A (010)-oriented surface of CoSc2Si2 [#12] (7.8 Å thick film) was studied in HSE06 (remark: doubtful: it includes the strain energy of another functional's geometry), where its γ_surf equals 2.15 J/m².

Within PBEsol, a (11-20)-oriented surface of Zn3HgS3Se [#160] (9.8 Å thick film) is found to have a γ_surf of 0.36 J/m².

The (001) surface of Zr8CN2 [C2/m] (14.6 Å film) was studied in HSE06 (remark: doubtful: it includes the strain energy of another functional's geometry), where its γ_surf equals 1.65 J/m².

Within HISS, the (001) surface of FeAlGe [P4/nmm] (21.9 Å film) (remark: doubtful: it includes the strain energy of another functional's geometry) is found to have a γ_surf of 1.51 J/m².

Within PBEsol, a (100)-oriented surface of In2Ag2Au3 [#12] (11.8 Å thick film) is found to have a γ_surf of 0.75 J/m².

A (110)-oriented surface of BiIrP [#14] (8.6 Å thick film) was studied in LDA (remark: doubtful: it includes the strain energy of another functional's geometry), where its γ_surf equals 1.62 J/m².

Within CHGNet 0.3.0 (machine-learned potential), a (100)-oriented surface of CdZn2Te3 [#36] (13.1 Å thick film) is found to have a γ_surf of 0.05 J/m².

Within MEAM (force field), the (001) surface of Mn3Fe4 [I4/mmm] (9.8 Å film) is found to have a γ_surf of 1.87 J/m².

Within HISS, a (100)-oriented surface of Ga4Eu [#139] (4.3 Å thick film) (remark: doubtful: it includes the strain energy of another functional's geometry) is found to have a γ_surf of 0.86 J/m².

Within LDA, a (100)-oriented surface of SnZnPdIr [#119] (6.2 Å thick film) (remark: doubtful: it includes the strain energy of another functional's geometry) is found to have a γ_surf of 1.83 J/m².

The (100) surface of Ta3Al2 [P4/mbm] (10.4 Å film) was studied in PET-OMAD-S (machine-learned potential), where its γ_surf equals 2.68 J/m².

The (10-10) surface of LaAg3Sb2 [P-3m1] (8.0 Å film) was studied in PBEsol, where its γ_surf equals 0.93 J/m².

A (100)-oriented surface of Cu2RhTi [#139] (7.1 Å thick film) was studied in rMS-RPBEl (remark: doubtful: it includes the strain energy of another functional's geometry), where its γ_surf equals 2.16 J/m².

A (11-20)-oriented surface of PdMnS2 [#166] (4.7 Å thick film) was studied in r2SCAN, where its γ_surf equals 0.57 J/m².

Within HSE06, the (010) surface of Zr2CoSi [Pmc21] (10.6 Å film) (remark: doubtful: it includes the strain energy of another functional's geometry) is found to have a γ_surf of 2.08 J/m².

The (110) surface of Ti3Au5 [P4/mmm] (12.0 Å film) was studied in r2SCAN, where its γ_surf equals 1.30 J/m².

Within r2SCAN, the (110) surface of Gd2AgZn [P4/mmm] (7.6 Å film) (remark: doubtful: it includes the strain energy of another functional's geometry) is found to have a γ_surf of 1.06 J/m².

Within PET-OMat-S (machine-learned potential), a (110)-oriented surface of Al2Ag2Co [#107] (14.6 Å thick film) is found to have a γ_surf of 1.11 J/m².

Within MACE-MPA-0 (machine-learned potential), the (110) surface of ScCuSnS3 [Cmc21] (10.8 Å film) is found to have a γ_surf of 0.30 J/m².

Within TM, the (110) surface of Y2ZnIn [Fm-3m] (5.1 Å film) (remark: doubtful: it includes the strain energy of another functional's geometry) is found to have a γ_surf of 1.27 J/m².

Within LDA, a (11-20)-oriented surface of Al2MoZr3N2 [#156] (7.9 Å thick film) (remark: doubtful: it includes the strain energy of another functional's geometry) is found to have a γ_surf of 2.08 J/m².

The (001) surface of Co4Ni5 [I4/mmm] (5.2 Å film) was studied in MACE-MPA-0 (machine-learned potential), where its γ_surf equals 2.49 J/m².

Within HSE06, a (110)-oriented surface of AgKC2 [#123] (9.0 Å thick film) is found to have a γ_surf of 0.14 J/m².

A (110)-oriented surface of AlSb [#136] (13.3 Å thick film) was studied in r2SCAN+D3(BJ), where its γ_surf equals 0.78 J/m².

Within EAM (force field), a (110)-oriented surface of Ni4Pt4Co5 [#87] (13.0 Å thick film) is found to have a γ_surf of 2.66 J/m².

Within r2SCAN, the (100) surface of In3GaAlSb5 [Imm2] (9.0 Å film) is found to have a γ_surf of 0.49 J/m².

The (111) surface of TiRh3 [Pm-3m] (13.2 Å film) was studied in PBEsol, where its γ_surf equals 2.48 J/m².

A (100)-oriented surface of NiTi2 [#140] (11.9 Å thick film) was studied in HSE06 (remark: doubtful: it includes the strain energy of another functional's geometry), where its γ_surf equals 2.19 J/m².

Within HSE03, a (001)-oriented surface of SnTa [#198] (10.8 Å thick film) (remark: doubtful: it includes the strain energy of another functional's geometry) is found to have a γ_surf of 1.46 J/m².

Within r2SCAN+SOC, a (100)-oriented surface of Ta3Ge2 [#127] (6.8 Å thick film) is found to have a γ_surf of 2.25 J/m².

The (100) surface of CaPtPdGa2 [P4/nmm] (4.1 Å film) was studied in PBEsol, where its γ_surf equals 1.12 J/m².

The (110) surface of Sc5AuAl4 [P4/mmm] (9.5 Å film) was studied in HSE06 (remark: doubtful: it includes the strain energy of another functional's geometry), where its γ_surf equals 1.33 J/m².